r2SCAN with HSE06 band edges run on SiGe(110) with a TaIr3 overlayer (remark: this method failed its lab check) finished: electron barrier height = 0.92 eV, hole barrier height = 0.12 eV